{"formula": "sodium oxalate", "sg": "P21/c, No. 14", "xc": "r²SCAN", "first-order pressure coefficient of the electronic gap [meV/GPa]": -45.0, "theoretical band gap volume deformation potential [eV]": 1.76, "theoretical logarithmic volume derivative of the minimum direct bandgap [eV]": 1.62, "bulk modulus −V(∂P/∂V) [GPa]": 39.2}
{"formula": "AgGaAl", "sg": "I4mm, No. 107", "xc": "r²SCAN", "Ag–Al nearest-neighbor distance [angstrom]": 2.82, "Ga–Al nearest-neighbor distance [angstrom]": 2.86}
{"formula": "Mo2FeCo3", "sg": "P63/mmc, No. 194", "xc": "r²SCAN", "maximum ρλ over the transport axes [×10⁻¹⁶ Ω m²]": 12.8, "transport spin polarization Pt [%]": 28}
{"formula": "Ac2CdTcO6", "sg": "C2/m, No. 12", "xc": "r²SCAN", "conduction-band effective mass [m_0]": 2.80}
{"formula": "ScFe6Si6", "sg": "P6/mmm, No. 191", "xc": "r²SCAN", "E_f [eV/atom]": -0.38}
{"formula": "dysprosium aluminum borate", "sg": "R32, No. 155", "xc": "r²SCAN", "energy separation between the two highest valence bands [eV]": 0.03}
{"formula": "Cs3Sr2USe6", "sg": "C2/m, No. 12", "xc": "r²SCAN+rVV10", "DOS-weighted average of E − E_VBM over occupied Se 4p states [eV]": -1.23}
{"formula": "K6PtF12", "sg": "R-3, No. 148", "xc": "r²SCAN", "net μ_spin (SOC) [μB per formula unit]": 1.95}
{"formula": "SrMn2S4", "sg": "Fdd2", "xc": "r²SCAN", "conduction-band effective mass [m_0]": 0.54}
{"formula": "RbAgSe", "sg": "P63/mmc, No. 194", "xc": "r²SCAN+rVV10", "convex hull distance ΔE_hull [meV per atom]": 0.0, "E_coh [eV/atom]": 3.03, "ρ_calc [g/cm3]": 5.23}
{"formula": "KAlP2O7", "sg": "P21/c, No. 14", "xc": "r²SCAN", "convex hull distance ΔE_hull [meV per atom]": 0.0, "E_coh [eV/atom]": 5.55, "ρ_calc [g/cm3]": 2.91, "experiment": "density 2.927 g/cm³ (monoclinic, calculated from X-ray cell)"}
{"formula": "Ba2Ag3In4Ga", "sg": "P-4m2, No. 115", "xc": "r²SCAN", "main component Vzz of the EFG tensor at Ba [×10²¹ V/m²]": 3.27, "ηQ(Ba)": 0.68, "magnitude of CQ(Ba) [MHz]": 18.7, "maximum barium nuclear quadrupole resonance (NQR) frequency [MHz]": 10.0, "main component Vzz of the EFG tensor at Ga [×10²¹ V/m²]": -3.60, "ηQ(Ga)": 0.00}
{"formula": "BaSn2Te3", "sg": "C2/c", "xc": "r²SCAN+rVV10", "theoretical smallest direct gap including spin–orbit coupling (SOC) [eV]": 0.91}
{"formula": "SrSn2GeBr8", "sg": "P2/m, No. 10", "xc": "r²SCAN+rVV10", "cell volume per atom [Å³ per atom]": 33.7}
{"formula": "Cs3SrPb2Cl9", "sg": "P-3m1, No. 164", "xc": "r²SCAN+rVV10", "theoretical E_gap [eV]": 3.73}
{"formula": "K2FeF5·H2O", "sg": "C2/c, No. 15", "xc": "r²SCAN+U", "first-order pressure coefficient of the electronic gap [meV/GPa]": -17.4, "theoretical band gap volume deformation potential [eV]": 0.50, "theoretical logarithmic volume derivative of the minimum direct bandgap [eV]": 0.49, "logarithmic volume derivative of the magnetic moment": 0.01, "bulk modulus −V(∂P/∂V) [GPa]": 28.6}
{"formula": "Cs3BeBr5", "sg": "I4/mcm, No. 140", "xc": "r²SCAN+rVV10", "Be–Br nearest-neighbor distance [angstrom]": 2.20, "Cs–Br nearest-neighbor distance [angstrom]": 3.55}
{"formula": "TlAuPuSe3", "sg": "Cmcm", "xc": "r²SCAN+rVV10", "magnitude of the Pu spin magnetic moment with spin-orbit coupling [Bohr magnetons]": 4.09, "net μ_spin (SOC) [μB per formula unit]": 3.86}
{"formula": "Ba3Ti4Ta4O21", "sg": "C2/c, No. 15", "xc": "r²SCAN", "O 2p orbital occupancy per atom": 5.0, "DOS-weighted average of E − E_VBM over occupied O 2p states [eV]": -2.26}
{"formula": "TaNb2Pd8", "sg": "C2/m, No. 12", "xc": "r²SCAN", "density of states at the Fermi level with spin-orbit coupling [per eV per atom]": 0.69}
{"formula": "Sc7Zr", "sg": "Pmm2, No. 25", "xc": "r²SCAN", "magnetic moment [μ_B/atom]": 0.50}
{"formula": "LaYAu2Ga2", "sg": "P-3m1, No. 164", "xc": "r²SCAN", "position of the reflectivity dip [nm]": 410, "reflectivity at the dip wavelength [%]": 34}
{"formula": "Na2Ga3Sb3", "sg": "Pnma, No. 62", "xc": "r²SCAN+rVV10", "avg. Bader charge (Na) [e]": 0.84, "avg. Bader charge (Ga) [e]": 0.16, "avg. Bader charge (Sb) [e]": -0.72}
{"formula": "Th3P4-type U3Sb4", "xc": "r²SCAN+rVV10", "400–700 nm absorption cross section per volume of a sphere in water in the small-particle limit [μm²/μm³]": 13, "700–1350 nm absorption cross section per volume of a sphere in water in the small-particle limit [μm²/μm³]": 4.8}
{"formula": "Rb3CaSn2Br9", "sg": "P-3m1, No. 164", "xc": "r²SCAN+rVV10", "effective mass of conduction electrons within the a–b plane [m_0]": 0.43, "electron effective mass along c [m_0]": 0.68}
{"formula": "CuGaZrTe3", "sg": "P21/m, No. 11", "xc": "r²SCAN+rVV10", "bulk modulus −V(∂P/∂V) [GPa]": 35.5}
{"formula": "MgCu2-type PrFe2", "xc": "r²SCAN", "cell volume per atom [Å³ per atom]": 17.9}
{"formula": "Li4AgAl", "sg": "Immm", "xc": "r²SCAN", "ħω_p (intraband, unscreened) [eV]": 5.52, "lowest bare plasma energy over all polarisations [eV]": 4.24, "lowest-energy plasmon [eV]": 9.79, "plasmonic quality factor −ε1/ε2 at 633 nm": 1.5, "solar absorptivity of the opaque material [%]": 24, "daylight transmittance of a 10 nm film [%]": 45}
{"formula": "ZrPdGa2", "sg": "Cmcm, No. 63", "xc": "r²SCAN", "avg. Bader charge (Zr) [e]": 1.54, "avg. Bader charge (Pd) [e]": -1.14, "avg. Bader charge (Ga) [e]": -0.20}
{"formula": "K3Ba2CeO6", "sg": "C2/m", "xc": "r²SCAN", "maximum ρλ over the transport axes [×10⁻¹⁶ Ω m²]": 160, "transport spin polarization Pt [%]": -100}
{"formula": "rhombohedral praseodymium aluminate", "xc": "r²SCAN", "electron DOS mass mde [m_0]": 1.2, "NC (300 K) [cm^-3]": 3.2e+19, "energy offset of the second conduction band from the first [eV]": 0.00, "mh* [m_0]": 1.9, "valence band DOS mass [m_0]": 6.8, "effective valence band density of states (300 K) [cm^-3]": 4.4e+20}
{"formula": "SrPtSn3", "sg": "I4mm", "xc": "r²SCAN", "E_f [eV/atom]": -0.65}